Computed values

transition-state theory on ωB97M-V//r2SCAN+rVV10 gives the reaction O-H* + Ru(EtCp)2 → O-Ru(EtCp)* + EtCpH (Ru(EtCp)2 = bis(ethylcyclopentadienyl)ruthenium) at a full inhibitor layer of (3-aminopropyl)triethoxysilane (bound by APTES + H* → SiC7H18NO2* + C2H6O; 1.4 per nm²) on a-SiO2 (4.1 OH/nm²) (1.45 nm² supercell, gas pressure 10 Pa) (remark: not checked against measurements; one patch of a glass that a learned potential made; the separated products may be too high; the slab has a lower form; with estimated vibrations) a Arrhenius activation energy of desorption of the gaseous product (250 °C) of 0.49 eV and a log10 of the rate constant of desorption of the gaseous product in s⁻¹ (250 °C) of 13.0. transition-state theory on rev-vdW-DF2//r2SCAN+rVV10 predicts that the reaction [C4H10O3P]H* + HfI4 → [C4H10O3P]HfI3* + HI at a full inhibitor layer of butylphosphonic acid (bound by BuPO3H2 + OH* → PC4H10O3* + H2O; 3.3 per nm²) on a-HfO2 (6.7 OH/nm²) (1.19 nm² supercell, gas pressure 10 Pa) (remark: not checked against measurements; one patch of a glass that a learned potential made; with estimated vibrations) has a Arrhenius activation energy of desorption of the gaseous product (250 °C) of 0.43 eV and a log10 of the rate constant of desorption of the gaseous product in s⁻¹ (250 °C) of 11.4. transition-state theory on HSE06-D3(BJ)//r2SCAN+rVV10 predicts that the reaction O-H* + Ru(EtCp)2 → O-Ru(EtCp)* + EtCpH (Ru(EtCp)2 = bis(ethylcyclopentadienyl)ruthenium) on OH/NH-covered β-Si3N4(0001), with 6.0 OH nm⁻² and 6.0 NH nm⁻² (1.50 nm² supercell, gas pressure 10 Pa) (remark: not checked against measurements; the slab has a lower form) has a Arrhenius activation energy of desorption of the gaseous product (250 °C) of 1.08 eV and a log10 of the rate constant of desorption of the gaseous product in s⁻¹ (250 °C) of 9.2.